Computed values

At the LAK ΔSCF on r2SCAN geometries level, a Ga atom (neighbours O at 1.83, 1.84 and 1.86 Å; H at 1.63 Å; nearest metal Zn at 3.10 Å; 1.63 Å from the defect) at an O vacancy holding one H (charge -1; as H on metal; the missing O was bonded to 1 In, 1 Ga and 1 Zn; nearest metals Zn at 1.6 Å, Ga at 2.1 Å, In at 2.7 Å, In at 3.6 Å and In at 3.7 Å) in reduced-density amorphous InGaZnO4 (ρ = 5.24 g cm⁻³) (remark: not checked against measurements; a learned potential made the glass; metals trap two of the electrons, and in HSE06 such forms are almost never as stable as charge +1; includes a lasting rearrangement of the glass; without the cell's charged background, about 0.2 eV higher per unit of positive charge) shows a Ga 2p core-level binding energy shift relative to the Ga average in the defect-free film of 0.52 eV.
According to DFT-r2SCAN, the Sn–vacancy complex (Sn_{Si}–v_{O}) in α-quartz silica (N↑ − N↓ equivalent to 0 μB at q = +2 and 1 μB at q = +1) (remark: it has rearranged away from the named sites; one charge is never the lowest (negative U); an unsure charge correction; one vibration describes it poorly; such values missed their lab check) has an electron–phonon coupling strength (Huang–Rhys factor) in charge state +2, from the geometry of charge state +1 of 73, an effective phonon energy at charge +2, +2/+1 configuration coordinate of 20 meV, an electron–phonon coupling strength (Huang–Rhys factor) in charge state +1, from the geometry of charge state +2 of 120 and an effective phonon energy at charge +1, +2/+1 configuration coordinate of 22 meV.